Simulation summary

[DFT-r2SCAN] ZrVFe in Amm2: shear modulus = 53 GPa, Young's modulus = 140 GPa
[DFT-r2SCAN] tetrasulfur dinitride in P42nm: shear modulus = 6 GPa, Young's modulus = 14 GPa
[r2SCAN+rVV10] Ba5Bi2O2 in P4/mmm, (101) face: surface energy = 0.60 J/m2
[PBEsol+DMFT at 600 K with a fixed double counting] Ag2Nb3TeS6 in Amm2: magnetic ions' share of the states at the poorer edge of the gap by DMFT, taken as 0 if there is no gap or a wide band sets it = 0.00 %
[DFT-r2SCAN] CeCo9Ge4 in I4/mcm (remark: the magnetic order is undecided): net moment = 0.99 μB/atom
[r2SCANh] Ba2Sc2O5 in Ima2: net moment = 0.00 μB/atom
[DFT-r2SCAN] CaGe(BO3)2 in R-3: energy of formation = -2.60 eV/atom
[DFT-r2SCAN] Ca5Sb3O in I4/mcm, (112) face: work function = 2.94 eV